DFT results

formula  space group  case  method  remark  result
AlInGa2O6  P-3m1  -  SevenNet-l3i5 (machine-learned potential)  without LO-TO splitting  top optical phonon 638 cm⁻¹
Pd₂Pt  Cmcm, #63  -  WC  doubtful  density of states within about 0.4 eV of the Fermi level 1.535 states/eV per atom
ordered AlP₀.₅Sb₀.₅  P3m1, #156  -  MS2  -  calculated smallest direct gap 0.848 eV
WSnO₅  Pmn2₁, #31  -  DFT (PBEsol)  -  volume 14.1 Å³ per atom
In₂Pt₈Te  P4/mmm, #123  -1.5% biaxial strain in the (001) plane  DFT (PBEsol)  -  lattice constant a 3.952 Å; lattice constant c 11.76 Å; density 17.34 g/cm³; mean distance to the nearest neighbour 2.748 Å; shortest distance from Pt to its first shell of neighbours 2.693 Å; longest distance from Pt to its first shell of neighbours 2.843 Å
Ag2PdBr4  P4/mmm  on the lattice of K2PdBr4  r2SCAN meta-GGA  -  hole mass (harmonic mean over directions) 1.987 m_e
W₂NbS₆  -  nanosheet, -2.4% uniaxial strain along a shortest lattice vector  DFT-LDA  -  transverse strain in the plane 0.486 %
Ca₂KRbF₆  Fm3̄m, #225  +3% uniaxial strain along [001], other dimensions held  r2SCAN meta-GGA  doubtful  hole mass (harmonic mean over directions) 3.837 m_e; energy relative to the unstrained cell 4.737 meV/atom